Computed values

[PBEsol] tetragonal Sc3Si2 [P4/mbm]: V/N = 19 Å³/atom
[r2SCAN+D3(BJ)] trigonal HfTi2S6 [P-31m], (0001) in-plane biaxial strain of -0.5%: energy relative to the unstrained structure = 0.580 meV atom⁻¹, mean in-plane stress σ∥ (positive = tensile) = -0.927 GPa